First-principles data

r²SCAN run on Cd2SnGeAs4 (I-4) finished: lattice constant a = 6.059 Å, unit-cell parameter c = 11.68 Å, crystal density = 5.546 g/cm³, nearest-neighbor distance averaged over all atoms = 2.521 Å, shortest nearest-neighbor distance = 2.447 Å
PBEsol run on Hf2MoFe3 (R-3m), Cr substituting for Mo, 1 in 4 (remark: not the ground state) finished: lattice constant a = 5.021 Å, unit-cell parameter c = 11.58 Å, avg. dopant–NN distance (6 neighbors) = 2.363 Å, volume change per atom = -1.455 %
r²SCAN run on Al2 Hf5 N3 (R-3m, no. 166), Co atom occupying an Al lattice site (Co_{Al}), 1 in 8 finished: lattice constant a = 3.179 Å, unit-cell parameter c = 50.55 Å, avg. dopant–NN distance (12 neighbors) = 3.026 Å, volume change per atom = -0.379 %
r²SCAN run on Cd1 Hg1 S3 Zn1 (Pmm2, no. 25), In atom occupying a Zn lattice site (In_{Zn}) (site 2 of 2), 1 in 4 finished: lattice constant a = 4.061 Å, b-axis lattice constant = 12.32 Å, unit-cell parameter c = 5.832 Å, avg. dopant–NN distance (4 neighbors) = 2.504 Å, volume change per atom = 3.656 %
HSE06 run on bridgmanite (MgSiO3) (Pnma), Sn substituting for Si, 12.5% Sn finished: lattice constant a = 4.997 Å, b-axis lattice constant = 7.008 Å, unit-cell parameter c = 4.826 Å, avg. dopant–NN distance (6 neighbors) = 1.989 Å, volume change per atom = 4.536 %
r²SCAN run on Ge1 O1 Sc1 (P4/nmm, no. 129), Cl atom occupying an O lattice site (Cl_{O}), 1 in 8 finished: lattice constant a = 3.780 Å, unit-cell parameter c = 6.836 Å, avg. dopant–NN distance (4 neighbors) = 2.400 Å, volume change per atom = 4.126 %
r²SCAN run on Ag4 Al1 In3 Sr2 (P-4m2, no. 115) finished: lattice constant a = 4.610 Å, unit-cell parameter c = 11.56 Å
r²SCAN run on InBiO2 (R-3m) finished: lattice constant a = 3.350 Å, unit-cell parameter c = 20.72 Å, crystal density = 8.800 g/cm³, nearest-neighbor distance averaged over all atoms = 2.254 Å, shortest nearest-neighbor distance = 2.212 Å